Calculated properties

With PBEsol, we obtain for the neutral point defect P_{Ga} in orthorhombic GaAlP2 (Pmn21, no. 31) (under +1.5% of biaxial strain in the (001) plane, 32-atom cell, from the pure elements) a defect formation energy of 2.62 eV. With rev-vdW-DF2, we obtain for the neutral point defect V_{Al} (next to 1 As, 2 P and 1 Sb) in triclinic Al5PAs3Sb (P1, no. 1) (30-atom cell, from the pure elements) (remark: doubtful: it includes the strain energy of another functional's geometry) a defect formation energy of 3.46 eV. With PBE, we obtain for the neutral point defect Li_{Nb} in orthorhombic LiGeNbO5 (Pnma, no. 62) (32-atom cell, from the pure elements) a defect formation energy of 11.91 eV. With PBE+D3, we obtain for the neutral point defect Cd_{Mg} in rhombohedral MgCdSe2 (R3m, no. 160) (28-atom cell, from the pure elements) (remark: doubtful: it includes the strain energy of another functional's geometry) a defect formation energy of 1.31 eV. With PBE, we obtain for a neutral N-on-C antisite in ZrNbCN (P4/mmm) (32-atom cell, from the pure elements) a defect formation energy of -1.52 eV. With PBEsol, we obtain for the neutral point defect V_{Na} (site 4 of 7) in triclinic Na7Al3O8 (P-1, no. 2) (36-atom cell, from the pure elements) a defect formation energy of 3.64 eV. Calculations on a neutral P vacancy in Y2PF3 (Cmmm) (24-atom cell, from the pure elements) with SevenNet-0 (machine-learned potential) yield a defect formation energy of 3.40 eV. Calculations on the neutral point defect V_{Si} (site 2 of 3) in rhombohedral Ge5Si3 (R3m, no. 160) (32-atom cell, Si-rich) with PBEsol yield a defect formation energy of 2.24 eV. With LDA, we obtain for the neutral point defect V_{Ag} in orthorhombic AgNO2 (Imm2, no. 44) (32-atom cell, from the pure elements) (remark: doubtful: it includes the strain energy of another functional's geometry) a defect formation energy of 0.82 eV. Calculations on a neutral Ta vacancy in TaC (I4/mmm) (under -1.6% of biaxial strain in the (001) plane, 32-atom cell, C-rich) with r2SCAN (remark: doubtful: it includes the strain energy of another functional's geometry) yield a defect formation energy of 2.27 eV. Calculations on the neutral point defect V_{Hf} in tetragonal HfC (I4/mmm, no. 139) (under +0.5% of biaxial strain in the (001) plane, 32-atom cell, Hf-rich) with MACE-MPA-0 (machine-learned potential) yield a defect formation energy of 8.07 eV. With vdW-DF-cx, we obtain for the neutral point defect Cu_{i} in trigonal SnPtSSe3 (P3m1, no. 156) (24-atom cell, from the pure elements) (remark: doubtful: it includes the strain energy of another functional's geometry) a defect formation energy of 0.84 eV. Calculations on a neutral Ge vacancy (3-fold site) in SnGe2SeTe2 (P3m1) (24-atom cell, from the pure elements) with PET-OMat-S (machine-learned potential) yield a defect formation energy of 0.35 eV. Calculations on the neutral point defect V_{Zr} in trigonal HfZrTiN3 (P3m1, no. 156) (24-atom cell, from the pure elements) with PET-OMAD-S (machine-learned potential) yield a defect formation energy of 3.14 eV. With PBEsol, we obtain for a neutral Pt vacancy (site 2 of 3) in IrPt7 (Cmmm) (32-atom cell, Pt-rich) a defect formation energy of 1.00 eV. With PBEsol, we obtain for the neutral point defect Sb_{Ta} in monoclinic TaSbO5 (Pm, no. 6) (28-atom cell, from the pure elements) (remark: doubtful) a defect formation energy of 5.84 eV.